formula  symmetry  case  functional  result
TaSeBr  #12  NSP calculation  vdW-DF-cx  volume 23.0 Å^3/atom
ErCo3Si2  #74  (011) facet, NSP calculation  r2SCAN  surface energy σ 2.60 J m-2
Hf2Zr2NbC4N  #166  -  r2SCAN  shear modulus G 194 GPa; Young's modulus E 465 GPa
PbAl2O4  Ama2  -  r2SCAN  computed smallest direct band-gap energy Eg,dir 4.47 eV